First-principles data

- Ca3Pd3(BO3)4 [I-43d]: r2SCAN+rVV10 enthalpy of formation -2.22 eV atom⁻¹